{"formula": "hexagonal FeInO3", "sg": "P63/mmc", "xc": "r2SCAN+U with the gap of HSE06, with independent particles", "k_film(365 nm)": 0.11, "optical constant n of the film at a wavelength of 365 nm": 2.46}
{"formula": "LiMo2O4", "sg": "No. 74", "xc": "r2SCAN+U with the gap of HSE06, with independent particles", "k_film(365 nm)": 0.17, "optical constant n of the film at a wavelength of 365 nm": 2.34}
{"formula": "Co2PdTe6", "sg": "No. 162", "xc": "r2SCAN+rVV10, with independent particles", "k_film(365 nm)": 2.67, "optical constant n of the film at a wavelength of 365 nm": 1.96}
{"formula": "GdThAs2", "sg": "No. 166", "xc": "r2SCAN, with independent particles", "k_film(365 nm)": 1.74, "optical constant n of the film at a wavelength of 365 nm": 3.17}
{"formula": "IrVO5", "sg": "C2/c", "xc": "r2SCAN+U, with independent particles", "k_film(365 nm)": 1.32, "optical constant n of the film at a wavelength of 365 nm": 2.39}
{"formula": "Sc2TaC2", "sg": "C2/c", "xc": "r2SCAN, with independent particles", "k_film(365 nm)": 1.75, "optical constant n of the film at a wavelength of 365 nm": 2.51}
{"formula": "HfZr2Zn", "sg": "Cmcm", "xc": "r2SCAN, with independent particles", "k_film(365 nm)": 2.67, "optical constant n of the film at a wavelength of 365 nm": 2.02}
{"formula": "Ho2MnSi2", "sg": "No. 12", "xc": "r2SCAN, with independent particles", "k_film(365 nm)": 2.24, "optical constant n of the film at a wavelength of 365 nm": 2.59}
{"formula": "HgZrS2", "sg": "C2/m", "xc": "r2SCAN+rVV10, with independent particles", "k_film(365 nm)": 1.49, "optical constant n of the film at a wavelength of 365 nm": 2.20}
{"formula": "Sr3WN3", "sg": "No. 176", "xc": "r2SCAN, with independent particles", "k_film(365 nm)": 0.92, "optical constant n of the film at a wavelength of 365 nm": 2.25}
{"formula": "Li4MnSn2Se7", "sg": "No. 9", "xc": "r2SCAN with the gap of HSE06, with independent particles", "k_film(365 nm)": 0.44, "optical constant n of the film at a wavelength of 365 nm": 2.68}
{"formula": "Sc6SbSe4", "sg": "Cmcm", "xc": "r2SCAN, with independent particles", "k_film(365 nm)": 1.30, "optical constant n of the film at a wavelength of 365 nm": 2.36}
{"formula": "Fe5Co4Ge", "sg": "No. 12", "xc": "r2SCAN, with independent particles", "k_film(365 nm)": 3.17, "optical constant n of the film at a wavelength of 365 nm": 2.59}
{"formula": "ordered MoAs1.5P0.5", "sg": "No. 8", "xc": "r2SCAN, with independent particles", "k_film(365 nm)": 2.53, "optical constant n of the film at a wavelength of 365 nm": 4.41}
{"formula": "Pd4Cu", "sg": "I4/mmm", "xc": "r2SCAN, with independent particles", "k_film(365 nm)": 2.79, "optical constant n of the film at a wavelength of 365 nm": 1.49}
{"formula": "Ba11Cd8Bi14", "sg": "No. 12", "xc": "r2SCAN, with independent particles", "k_film(365 nm)": 2.69, "optical constant n of the film at a wavelength of 365 nm": 2.47}
{"formula": "NbMoS4", "sg": "No. 187", "xc": "r2SCAN, with independent particles", "k_film(365 nm)": 1.73, "optical constant n of the film at a wavelength of 365 nm": 3.18}
{"formula": "B20 manganese silicide", "sg": "No. 198", "xc": "r2SCAN, with independent particles", "k_film(365 nm)": 1.98, "optical constant n of the film at a wavelength of 365 nm": 2.82}
{"formula": "NbMn2B4", "sg": "Immm", "xc": "r2SCAN, with independent particles", "k_film(365 nm)": 2.27, "optical constant n of the film at a wavelength of 365 nm": 2.73}
{"formula": "Cu2CdGeTe2Se2", "sg": "No. 5", "xc": "r2SCAN+rVV10 with the gap of HSE06, with independent particles", "k_film(365 nm)": 1.12, "optical constant n of the film at a wavelength of 365 nm": 3.14}
{"formula": "CrTi2Se4", "sg": "C2/m", "xc": "r2SCAN, with independent particles", "k_film(365 nm)": 1.48, "optical constant n of the film at a wavelength of 365 nm": 2.76}
{"formula": "Hf2Se", "sg": "P63/mmc", "xc": "r2SCAN, with independent particles", "k_film(365 nm)": 1.88, "optical constant n of the film at a wavelength of 365 nm": 3.01}
{"formula": "Ba6Ni25S27", "sg": "No. 221", "xc": "r2SCAN, with independent particles", "k_film(365 nm)": 0.83, "optical constant n of the film at a wavelength of 365 nm": 1.90}
{"formula": "CuPdO2", "sg": "No. 47", "xc": "r2SCAN, with independent particles", "k_film(365 nm)": 1.02, "optical constant n of the film at a wavelength of 365 nm": 2.38}